| formula | space group | system | functional | remark | result |
|---|---|---|---|---|---|
| tetragonal PbTe | I4/mmm, #139 | - | r2SCAN+rVV10 shifted to the HSE06 gap | - | α$_{dir}$(589 nm) 33 per μm |
| Sc5Pt2Au | Pbam | 197Au Mössbauer spectrum | r²SCAN | - | quadrupole splitting (QS) at the Au site -2.25 mm/s; electric field gradient (EFG) V$_{zz}$ at gold nuclei -20.5 ×10²¹ V/m²; asymmetry parameter of the electric field gradient at Au 0.43 |
| rhombohedral Sr$_3$CaIrO$_6$ | R$\bar{3}$c, #167 | neutral missing Sr atom, Sr-rich regime | r²SCAN | ends as Ca on Sr's site, 4.9 Å from a vacancy of Ca | formation energy 5.5 eV |
| tetragonal RhPd$_2$Pt | P4/mmm, #123 | - | r²SCAN | - | universal anisotropy factor A$_U$ 0.44 |
| triclinic ordered Hf$_{0.75}$Zr$_{0.25}$O$_2$ | P$\bar{1}$, #2 | O self-interstitial, at the allowed chemical potentials that minimize its formation energy | r2SCAN with HSE06 band edges | - | defect formation energy ΔH$_D$,q (q = +2, E$_F$ = E$_V$) 1.05 eV |
| CrFe2GaN | C2/m | - | r2SCAN + spin-orbit coupling | - | orbital magnetic moment of chromium with spins along [1 0 −0.53] -0.008 Bohr magnetons; orbital magnetic moment of iron with spins along [1 0 −0.53] 0.054 Bohr magnetons; orbital magnetic moment of gallium with spins along [1 0 −0.53] -0.004 Bohr magnetons; Cr orbital magnetic moment (spin quantization axis along b) -0.006 Bohr magnetons; Fe orbital magnetic moment (spin quantization axis along b) 0.049 Bohr magnetons; Ga orbital magnetic moment (spin quantization axis along b) 0.002 Bohr magnetons |
| SrMgSi | Pnma | interstitial H | HSE06 | further charges may be stable | (+1/−1) defect level above the top of the valence band 0.08 eV; (+1/−1) defect level below the bottom of the conduction band 0.27 eV |
| MnTaS4 | C2/m | - | r2SCAN + spin-orbit coupling | - | orbital magnetic moment of tantalum with spins along [1 0 −0.39] -0.016 Bohr magnetons |
| ScCoIr2B2 | Cmmm | 193Ir Mössbauer spectrum | r²SCAN | - | quadrupole splitting (QS) at the Ir site 3.03 mm/s; electric field gradient (EFG) V$_{zz}$ at iridium nuclei 18.2 ×10²¹ V/m²; asymmetry parameter of the electric field gradient at Ir 0.71 |
| cubic MnRuIrAl | F$\bar{4}$3m, #216 | - | r2SCAN + spin-orbit coupling | - | μ$_{orb}$ of Mn (spins ∥ [1 $\bar{1}$ 1]) 0.056 Bohr magnetons; μ$_{orb}$ of Ru (spins ∥ [1 $\bar{1}$ 1]) -0.035 Bohr magnetons; μ$_{orb}$ of Ir (spins ∥ [110]) 0.005 Bohr magnetons |
| BaW2TeO9 | P21 | Te on Ba's site | r2SCAN with HSE06 band edges | further charges may be stable | ZPL for capture of a valence-band hole (initial charge state 0) 2.84 eV; d$_{FC}$ (hole capture, initial charge state 0) 0.69 eV; average vibrational quantum for hole capture by a center of charge 0 65 meV; classical barrier for nonradiative hole capture in charge state 0 1.66 eV; PL peak position for radiative hole capture by the 0 charge state 2.15 eV; PL band width W(300 K) for hole capture by the 0 state 0.54 eV |
| orthorhombic BaAl$_2$Se$_4$ | Cccm, #66 | mobile electrons | HSE06 + spin-orbit coupling | - | thermoelectric power at 600 K and a carrier density of 1e+21 cm⁻³ -76 uV/K |
| LaYZn2As2O2 | P4mm | Zr replacing La, in the growth limit that most favours this defect | r2SCAN with HSE06 band edges | further charges may be stable | defect formation energy ΔH$_D$,q (q = +1, E$_F$ = E$_V$) -0.15 eV; defect formation energy ΔH$_D$,q (q = 0, E$_F$ = E$_V$) 1.19 eV |
| tetragonal CoPt | I4$_1$/amd, #141 | - | r²SCAN | - | electric field gradient (EFG) V$_{zz}$ at platinum nuclei -2.86 ×10²¹ V/m²; asymmetry parameter of the electric field gradient at Pt 0.00 |
| monoclinic Rb$_3$K$_2$UO$_6$ | C2/m, #12 | - | r²SCAN | - | magnetic moment per atom 0.0 Bohr magnetons per atom |
| La6SiN4 | Cmcm | - | r²SCAN | - | mean atomic volume 22 Å³ per atom |
| monoclinic Mn$_2$FeO$_4$ | C2/c, #15 | - | r2SCAN+U | - | average Bader volume of Mn 9.9 Å³; average Bader volume of Fe 7.7 Å³; average Bader volume of O 12.7 Å³ |
| VTe | P4/nmm | - | r2SCAN+rVV10 shifted to the HSE06 gap | - | absorption threshold for vertical transitions at α = 10 μm⁻¹ 1.78 eV; α$_{dir}$(589 nm) 39 per μm; ideal PCE at 0.5 μm absorber thickness (direct transitions only) 16.1 % |
| CdAl4As4Se | R3m | - | HSE06 + spin-orbit coupling | - | intrinsic conductivity normalised by the relaxation time τ at 900 K 1.1e-05 ×10¹⁸ per Ω m s |
| amorphous Sb15S85 | - | - | r2SCAN+rVV10 | - | mean coordination number 2.154; energy of formation from the elements -0.022 eV atom⁻¹ |
| ScTiAg4 | P4/mmm | - | r2SCAN + spin-orbit coupling | - | orbital magnetic moment of titanium with spins along c 0.011 Bohr magnetons |
| tetragonal Li$_2$LaNpO$_2$Se$_2$ | P4mm, #99 | - | r²SCAN | - | electric field gradient (EFG) V$_{zz}$ at lithium nuclei 0.031 ×10²¹ V/m²; asymmetry parameter of the electric field gradient at Li 0.97; Li quadrupolar coupling magnitude 0.030 MHz; Li NQR frequency ν$_{NQR}$ (highest line) 0.017 MHz; electric field gradient (EFG) V$_{zz}$ at lanthanum nuclei 8.19 ×10²¹ V/m²; asymmetry parameter of the electric field gradient at La 0.00 |
| orthorhombic InGaAlSb$_3$ | Imm2, #44 | missing Al atom | HSE06 | - | (+1/−2) defect level above the top of the valence band 0.43 eV; (+1/−2) defect level below the bottom of the conduction band 0.51 eV; (−2/−3) defect level above the top of the valence band 0.70 eV; (−2/−3) defect level below the bottom of the conduction band 0.24 eV |
| Fe2MnGa | I4/mmm | - | r2SCAN + spin-orbit coupling | - | orbital magnetic moment of iron with spins along c 0.053 Bohr magnetons; orbital magnetic moment of manganese with spins along c 0.011 Bohr magnetons; orbital moment per Fe atom (M ∥ a) 0.053 Bohr magnetons; orbital moment per Mn atom (M ∥ a) 0.013 Bohr magnetons |
| tetragonal CoRhTaO$_6$ | P4$_2$nm, #102 | - | r2SCAN+U | - | absolute value of the spin moment μ$_S$ at the Rh site (SOC included) 0.44 Bohr magnetons; total spin mag. moment incl. SO coupling 0.99 μB per formula unit |
| monoclinic La$_3$AgO$_6$ | P2/m, #10 | p-type carriers | HSE06 + spin-orbit coupling | - | (S²σ/τ)_max at room temperature 8.8 ×10¹⁰ W/(m K² s); (S²σ/τ)_max at T = 600 K 17 ×10¹⁰ W/(m K² s); (S²σ/τ)_max at T = 900 K 20 ×10¹⁰ W/(m K² s) |
| orthorhombic MnCoAlB$_2$ | Amm2, #38 | - | r2SCAN + spin-orbit coupling | - | MAE per unit volume 0.084 MJ/m³; magneto-crystalline anisotropy energy E$_{MCA}$ 0.012 meV per magnetic atom |
| tetragonal Ta$_3$VMn$_2$ | P4/mmm, #123 | - | r²SCAN | The state that began with all its spins parallel has moments of quite other sizes, and lies 4.7 meV per spin above this order in r2SCAN, which is far less than in the model. So its spins don't follow the model, and none of these values can be relied on | Curie–Weiss θ -133 K |
| tetragonal Y$_2$IrAu$_3$Ga$_4$ | P$\bar{4}$m2, #115 | Mössbauer signal from 193Ir nuclei | r²SCAN | - | quadrupole splitting (QS) at the Ir site -1.81 mm/s; electric field gradient (EFG) V$_{zz}$ at iridium nuclei -11.8 ×10²¹ V/m²; asymmetry parameter of the electric field gradient at Ir 0.00 |
| monoclinic ordered CaHf$_{0.5}$Zr$_{0.5}$O$_3$ | P2$_1$/c, #14 | Hf-site vanadium, at the allowed chemical potentials that minimize its formation energy | r2SCAN with HSE06 band edges | - | defect formation energy ΔH$_D$,q (q = +1, E$_F$ = E$_V$) -2.16 eV; defect formation energy ΔH$_D$,q (q = 0, E$_F$ = E$_V$) 0.60 eV; defect formation energy ΔH$_D$,q (q = -1, E$_F$ = E$_V$) 4.03 eV; defect formation energy ΔH$_D$,q (q = -2, E$_F$ = E$_V$) 8.58 eV |
| monoclinic InTe$_2$Se | P2$_1$/m, #11 | p-type carriers | r2SCAN + spin-orbit coupling | The undoped crystal's own electrons and holes change the coefficient by 10 μV/K or more up to 10²¹ per cm³ at 300 K, up to 10²¹ at 600 K and up to 10²¹ at 900 K, and the second set's often at heavier doping and lower temperature too. Those values, of which some even have their sign reversed, hang on the overlap, and on giving electrons and holes the same relaxation time. r2SCAN can close a real gap | thermoelectric power at room temperature and a carrier density of 1e+20 cm⁻³ 0 uV/K |
| kesterite Ag$_2$ZnSnTe$_4$ | - | - | r2SCAN+rVV10 and r2SCAN | - | hole-polaron mass m$_{pol}$ 0.24 m_e |